Simulation summary

amorphous ternary oxide containing indium and zinc in a mole ratio of 1 to 3, Zn atom (bonded to 4 O; 2.28 Å from the defect) at interstitial H (charge -1; as a hydroxyl; nearest metals Zn at 2.3 Å, Zn at 2.4 Å, Zn at 2.5 Å, Zn at 2.7 Å and Zn at 2.9 Å) / r2SCAN meta-GGA (remark: such values missed their lab check; a learned potential made the glass; it may ionize in a larger cell; metals trap two of the electrons, and in HSE06 such forms are almost never as stable as charge +1; includes a lasting rearrangement of the glass) / ⁶⁷Zn quadrupolar coupling constant C_Q: -17.0 MHz / electric-field-gradient (EFG) asymmetry η: 0.77
gas-phase reaction ZnH(NEtMe) → ZnH(NHMe) + C2H4 / transition-state theory on PBE0-D3(BJ) (remark: not checked against measurements) / log10 of the HPL rate constant k∞ in s⁻¹ at 200 °C: -15.8 / log10 of the HPL rate constant k∞ in s⁻¹ at 300 °C: -10.6 / log10 of the HPL rate constant k∞ in s⁻¹ at 400 °C: -7.0